PET-OMat-S (machine-learned potential) gives orthorhombic Pd$_2$AgIn$_4$Sr (#71) a ΔE$_f$ of -0.5 eV per atom. r²SCAN predicts that hexagonal Al$_2$AgTi (#187) has a ΔE$_f$ of -0.2 eV per atom. MS2 predicts that monoclinic TlRbSb$_2$S$_4$ (#5) (remark: doubtful: it includes the strain energy of another functional's geometry) has a ΔE$_f$ of -0.5 eV per atom. PET-OMat-S (machine-learned potential) predicts that cubic InIrZrMg (#216) has a ΔE$_f$ of -0.5 eV per atom. optB88-vdW predicts that trigonal AuAgTe$_2$ (#156) has a ΔE$_f$ of 0.1 eV per atom. PBEsol gives trigonal CdTlAsCl$_6$ (#149) a ΔE$_f$ of -0.9 eV per atom. SevenNet-0 (machine-learned potential) gives IrRhIn2 (P4/mmm) a ΔE$_f$ of -0.3 eV per atom. LAK predicts that Hf4CO3 (P4/mmm) has a ΔE$_f$ of -1.9 eV per atom. r²SCAN gives InGaSbN (P4/nmm) a ΔE$_f$ of 0.4 eV per atom. RPA@r²SCAN predicts that cubic PdOsAs (#216) has a ΔE$_f$ of 0.1 eV per atom. rSCAN gives monoclinic AlB$_3$Sb$_4$ (#8) (remark: doubtful: it includes the strain energy of another functional's geometry) a ΔE$_f$ of 0.3 eV per atom. r²SCAN gives monoclinic MnBaSO (#11) a ΔE$_f$ of -2.2 eV per atom. PET-OMat-S (machine-learned potential) gives rhombohedral Ga$_3$BAs$_4$ (#160) a ΔE$_f$ of -0.1 eV per atom. PBEsol predicts that trigonal Ca$_2$SrTe$_3$ (#164) has a ΔE$_f$ of -1.7 eV per atom. MS1 predicts that tetragonal AgNi$_3$Fe$_2$ (#123) has a ΔE$_f$ of 0.1 eV per atom. PET-OMat-S (machine-learned potential) gives orthorhombic Ag$_2$W (#71) a ΔE$_f$ of 0.8 eV per atom.